| compound | system | method | remark | conduction band minimum below the vacuum level [eV] |
|---|---|---|---|---|
| Bi2Te2Se | nanosheet | SCAN | - | 4.50 |
| W2Se3S | sheet, +4.8% biaxial strain in its plane | HSE06@PBE | doubtful | 3.88 |
| PbSe | nanosheet, biaxial strain ε_∥ = +4.8% | DFT-PBEsol | - | 3.54 |
| TiSnS4 | nanosheet, biaxial strain ε_∥ = -2% | DFT-HSE06 | - | 6.10 |
| WS2 | nanosheet | DFT-PBE | - | 3.89 |
| CrMoO6 | nanosheet | SCAN | doubtful | 7.16 |
| MnNi2Cl6 | nanosheet | DFT-HSE06 | - | 3.89 |
| ZrSe2 | nanosheet | DFT-PBEsol | - | 5.21 |
| Al8Te2Se5S | sheet | DFT-PBEsol | - | 3.93 |
| AlSe | nanosheet | PBE0@PBE | - | 3.27 |
| HfPtS4 | nanosheet, biaxial strain ε_∥ = +1.5% | RPBE | - | 5.22 |
| YTeI | sheet | DFT-HSE06 | doubtful | 3.96 |
| GeSb2SeTe3 | sheet, -1.5% biaxial strain in its plane | DFT (LDA) | doubtful | 4.72 |
| In3GaSe3S | sheet, +2.4% biaxial strain in its plane | HSE06@PBE | - | 4.20 |
| ordered Ge0.5Sn0.5SSe | nanosheet | DFT-PBE | - | 5.67 |
| Sb2S3 | sheet, +1% biaxial strain in its plane | DFT-PBE | - | 4.82 |
| GeSb2Te4 | sheet | DFT-PBEsol | doubtful | 4.20 |
| Bi3AsSe6 | nanosheet, uniaxial strain ε_xx = +4.8%, x ∥ shortest lattice vector | PBE0@PBE | doubtful | 5.05 |
| ordered WSe1.5Te0.5 | nanosheet | DFT (LDA) | doubtful | 4.06 |
| GeP | nanosheet | PBEsol+D3(BJ) | - | 4.07 |
| Ge2NCl | nanosheet | HSE06@PBE | - | 3.81 |
| MoO2 | sheet | DFT-PBEsol | - | 5.64 |
| PbZrSe2Te | nanosheet | DFT (LDA) | doubtful | 6.03 |
| BiSbIBr5 | nanosheet, biaxial strain ε_∥ = +0.75% | HSE06@PBE | doubtful | 4.15 |
| HfSn3Se6S2 | nanosheet | HSE06@PBE | - | 5.63 |
| PbO | nanosheet | r2SCAN+rVV10+SOC | - | 1.88 |
| GaS | nanosheet, uniaxial strain ε_yy = +0.8%, y in-plane and ⊥ shortest lattice vector | DFT-PBE | - | 3.88 |
| IrBr3 | nanosheet | DFT-r2SCAN | - | 3.92 |
| InS | nanosheet | PBE+D3(BJ) | - | 4.43 |
| TiS2 | nanosheet, with the lattice vectors of SnS2 | DFT-PBEsol | - | 5.75 |
| GeSe2 | nanosheet, biaxial strain ε_∥ = +1.6% | DFT-PBE | - | 5.75 |
| BSb | sheet, +2% biaxial strain in its plane | DFT-PBE | - | 4.31 |